| crystal | space group | case | method | remark | surface energy [J/m²] | measured |
|---|---|---|---|---|---|---|
| anatase TiO2 | No. 141 | (1 1 0) slab, 4.0 Å thick film | DFT (PBE) | doubtful: it includes the strain energy of another functional's geometry | 1.43 | TiO2 (anatase, I41/amd): mean surface energy 0.7 J/m² |
| LiBiO3 | No. 167 | (11-20) slab, 10.8 Å thick film | SevenNet-0+D3(BJ) (machine-learned potential) | - | 1.22 | - |
| tetragonal WSi2 | No. 139 | (1 1 0) slab, 11.3 Å thick film | PET-MAD-S 1.6 (machine-learned potential) | - | 2.25 | - |
| KTiSe2 | No. 160 | (11-20) slab, 5.6 Å thick film | DFT (PBE) | doubtful: it includes the strain energy of another functional's geometry | 0.22 | - |
| CrTiZrN3 | No. 44 | (0 1 0) slab, 8.8 Å thick film | DFT (PBEsol) | doubtful: it includes the strain energy of another functional's geometry | 1.42 | - |
| Ni2AuInBi | No. 156 | (11-20) slab, 8.7 Å thick film | SevenNet-0 (machine-learned potential) | - | 0.76 | - |
| ZrTi2 | No. 191 | (10-10) slab, 8.1 Å thick film | EAM (force field) | - | 1.42 | - |
| rock-salt CaSe | Fm-3m | (001) surface, 8.8 Å film | PBE+D3 | - | 0.58 | - |
| Co2ZrSi2 | I4/mmm | (100) surface, 5.6 Å film | SevenNet-l3i5 (machine-learned potential) | - | 2.17 | - |
| ordered NiAs0.5Sb0.5 | No. 187 | (11-20) slab, 5.6 Å thick film | DFT (r2SCAN) | - | 1.09 | - |
| ordered Hf0.5Ti0.5O2 | No. 4 | (1 0 0) slab, 9.7 Å thick film | DFT (PBE) | doubtful: it includes the strain energy of another functional's geometry | 1.25 | - |
| SnSi4C3Ge2 | No. 160 | (11-20) slab, 3.5 Å thick film | DFT (PBE) | - | 0.54 | - |
| TiMoN2 | P-6m2 | (11-20) surface, 5.7 Å film | DFT (PBE) | doubtful: it includes the strain energy of another functional's geometry | 2.21 | - |
| Ag | No. 166 | (11-20) slab, 4.3 Å thick film | DFT (PBEsol) | - | 1.17 | Ag (Fm-3m): mean surface energy 1.14 J/m² |
| zinc-blende CdS | No. 216 | (1 1 0) slab, 14.4 Å thick film | WC | doubtful: it includes the strain energy of another functional's geometry | 0.50 | - |
| TiNbO4 | No. 65 | (1 0 0) slab, 6.6 Å thick film | DFT (PBE) | - | 0.52 | - |
| YRuBi | No. 216 | (1 1 0) slab, 11.8 Å thick film | MACE-MPA-0 (machine-learned potential) | - | 0.75 | - |
| wurtzite MgTe | - | (10-10) slab, 11.9 Å thick film | DFT (PBE) | doubtful: it includes the strain energy of another functional's geometry | 0.31 | - |
| Li2Pt | No. 191 | (11-20) slab, 10.4 Å thick film | DFT (r2SCAN) | doubtful: it includes the strain energy of another functional's geometry | 0.95 | - |
| fluorite-type NiSi2 | - | (1 1 1) slab, 15.6 Å thick film | PET-OMat-S (machine-learned potential) | - | 1.11 | - |
| In3Al2GaP3As3 | No. 8 | (0 1 0) slab, 12.3 Å thick film | DFT (r2SCAN) | doubtful: it includes the strain energy of another functional's geometry | 0.78 | - |
| SnGe2SeTe2 | No. 156 | (11-20) slab, 8.4 Å thick film | DFT (PBE) | doubtful: it includes the strain energy of another functional's geometry | 0.15 | - |
| YbTe | Fm-3m | (001) surface, 9.3 Å film | DFT (PBEsol) | - | 0.46 | - |
| WMoN | No. 74 | (1 1 0) slab, 4.5 Å thick film | DFT (PBEsol) | - | 3.07 | - |